| Formula | Space group | System | Theory | Remark | Result |
|---|---|---|---|---|---|
| alpha-Al2O3 | R-3c | Fe on Al's site, charge -2, spin 3/2, about C3 symmetry, nucleus: Al with 6 O at 1.77 to 2.03 Å, 3.1 Å from the atom with the most spin, mean of 3 alike | HSE | - | quadrupole coupling eQVzz/h of ²⁷Al -6.36 MHz; field-gradient asymmetry η 0.47; net spin on the atom (in its Voronoi cell) 0.000 electrons |
| w-aluminium nitride | - | O atom occupying a N lattice site, charge 0, spin 1/2, about Cs symmetry, nucleus: Al with 4 N at 1.87 to 1.91 Å, 3.11 Å from the atom with the most spin, mean of 2 alike | HSE | this charge is never the stable one | quadrupole coupling eQVzz/h of ²⁷Al 1.99 MHz; field-gradient asymmetry η 0.09; net spin on the atom (in its Voronoi cell) 0.011 electrons; net s spin on the atom (in its PAW sphere) 0.003 electrons; net p spin on the atom (in its PAW sphere) 0.003 electrons; net d spin on the atom (in its PAW sphere) 0.001 electrons |